Compound, Symmetry, Theory, Formation energy [eV per atom]
Hf3GeC2, P63/mmc, r²SCAN, -0.98
Gd2Mo2O7, Fd-3m, r²SCAN, -2.85
Er5Ge3N, P63/mcm, r²SCAN+rVV10, -1.26
CuY2CsS4, Cmcm, r²SCAN, -1.90